the gas-phase ligand exchange InCl3 + SiH2I2 → InCl2I + SiH2ClI
functional: ωB97M-V//ωB97X-D3(BJ)
Eckart tunneling factor at the highest transition state (100 °C): 1
Eckart tunneling factor at the highest transition state (200 °C): 1
Eckart tunneling factor at the highest transition state (300 °C): 1
Eckart tunneling factor at the highest transition state (400 °C): 1

unsupported (101) nanosheet comprising 8 cationic layers of orthorhombic Pca21-ZrO₂, polar axis c, with 1 × (O added as a peroxide) on each face per 37 Å² cell
functional: r2SCAN+rVV10
remark: not checked against measurements; it may have no barrier to the lower form; only metastable
mean cation Bader charge in cation layer 7 (counted from the polarization's positive face): 2.66 e
mean cation Bader charge in cation layer 8 (counted from the polarization's positive face): 2.61 e

near-interface N vacancy in Si₃N₄/GaN(1-100), 2.5 Å into the amorphous Si3N4 from interface 2, at a site bonded to 3 Si
functional: DFT (r2SCAN)
remark: one site in one model; one charge is only metastable; the same calculation in HSE06 missed its lab check
transition level above valence band of GaN (+1/0): 2.50 eV
transition level above valence band of GaN (0/-1): 3.24 eV

amorphous phase of Al₃O₃N, reaction Al-O + HBr → Al-Br + H-O of one molecule with one Al-O bond, at one 1.84 Å bond picked as typical, with the attacked Al bonded to 4 O and 1 N, and the leaving O to 3 Al at angles of 95° and 122° to the bond, at the transition state
functional: r2SCAN+rVV10
remark: a learned potential made the glass; other bonds change too; the attacked bond doesn't fully break
imaginary wavenumber with the rest of the glass held still: 721 cm-1
distance from the attacked Al to the leaving O: 1.92 Å
distance from the attacked Al to the molecule's Br: 2.63 Å
distance from the molecule's Br to the transferred H: 1.63 Å
distance from the leaving O to the transferred H: 1.50 Å

decomposition of NiCl₂* to NiCl* + Cl* on Ni/Si-terminated NiSi(111) preloaded with 6.9 Cl/nm², 1.16 nm² cell
functional: harmonic transition-state theory on rev-vdW-DF2
remark: this method missed its lab check on clean surfaces' barriers; the layer rearranges into a higher form than its reference, and a lower one may exist; the saddle has no imaginary mode on a rigid slab
log10 of the forward rate constant in s⁻¹ (200 °C): 6.7
log10 of the forward rate constant in s⁻¹ (300 °C): 7.7
log10 of the forward rate constant in s⁻¹ (400 °C): 8.4
log10 of the backward rate constant in s⁻¹ (300 °C, per site at unit coverages): 2.9

zinc-blende GaP [F-43m], Si on Ga's site next to a vacancy of Ga, charge 0, spin 1, about Cs symmetry, nucleus: P with 3 Ga at 2.35 Å, with the most spin, mean of 2 alike
functional: DD-PBE0 on HSE06 geometries
net spin on the atom (in its Voronoi cell): 0.546 electrons

c-indium oxide, complex formed by In-site Mo and In-site Mg, charge +1, spin 1/2, on the In site with 6 O at a mean 2.18 Å and the In site with 6 O at a mean 2.19 Å, about C1 symmetry
functional: r2SCAN on HSE06 geometries
net spin on all the In atoms: 0.04 electrons
net spin on all the Mg atoms: 0.00 electrons
net spin on all the Mo atoms: 0.80 electrons
net spin on all the O atoms: 0.16 electrons

gallium nitride, complex formed by Ga-site Mn and N-site F, net spin 4 μB at charge +2 and 5 μB at charge +1
functional: HISS
mass-weighted displacement ΔQ between the charge states (+2/+1): 1.69 amu^½ Å
largest displacement of an atom between the charge states (+2/+1): 0.17 Å

orthorhombic hafnium oxide [Pca2₁], Hf-site La, charge +2, spin 3/2, about C1 symmetry, nucleus: O with 1 O at 2.08 Å and 4 Hf at 2.20 to 2.32 Å, 6.33 Å from the atom with the most spin
functional: hybrid DFT (HSE06)
remark: a lower, rearranged state exists; the ground state is unsure; the defect's images may have set the spin's place; the electron may be partly the host's own
net p spin on the atom (in its PAW sphere): 0.340 electrons

Si–H bond cleavage by water, assisted by aqueous NH₃, in Si(SiH₃)₂(OH)-H (a cluster model of Si), 3 further explicit waters, etchant at 1 mol/L, associative path
functional: PBE0-D3(BJ)/SMD//B3LYP-D4
remark: this method missed its lab check; no saddle was found, so a constrained structure stands in for it
Gibbs energy of the second transition state relative to the separated reactants (Si-H breaks, 25 °C): 67.1 kJ/mol

gas-phase RhHCl₂ + AlH₃ ligand-exchange product complex before dissociation into RhH₂Cl and AlH₂Cl, triplet
functional: ωB97X-D3(BJ)
H-H Mayer bond order (additional bond between the two reactants): 0.15
total Hirshfeld charge on the first reactant's atoms: -0.12 e
net spin population on the first reactant's atoms: 1.84

single titanium adatom on a bare NiAl(110) surface
functional: r2SCAN+rVV10
remark: this method missed its lab check on metal adatoms
adsorption energy from the free atom (negative if bound): -3.902 eV

cubic ruthenium monosilicide [Pm-3m], Br interstitial, most stable site, Br next to 2 Si and 4 Ru, host Si displaced off the lattice sites
functional: DFT (r2SCAN)
Bader charge of Br: -0.84 e
Bader volume of Br: 15.4 Å³

reaction N2H4* → 2 NH2* on Ru(0001) precovered with 1.9 (MeCp) per nm², 1.59 nm² cell
functional: harmonic transition-state theory on r2SCAN+rVV10//rev-vdW-DF2
remark: the same calculation in rev-vdW-DF2 missed its lab check on clean surfaces' barriers; any barrier to entering the layer is left out
log10 of the reaction probability per collision from the gas (300 °C, if the layer doesn't block it): 0.0

gas-phase ion-pair formation e⁻ + VH(OEt)3 → VH(OEt)2⁻ + OEt⁺ (rearranged) + e⁻
functional: B2GP-PLYP-D3(BJ)//ωB97X-D3(BJ)
remark: not checked against measurements
thermochemical threshold energy at 0 K: 9.20 eV

aqueous dissociation ([Ti(C₆H₇O₇)(OH)(H₂O)₃]^2+ = [Ti(C₆H₆O₇)(OH)(H₂O)₂]^+ + H₂O + H^+), ligand, in any protonation state: citrate
functional: ωB97M-V/SMD//B3LYP-D4 with 12 explicit outer waters
remark: this method missed its lab check; the method's mean absolute error on like measurements is 1.6 log units
pKa at 25 °C: -4.0
standard Gibbs energy of reaction at 25 °C: -23.0 kJ/mol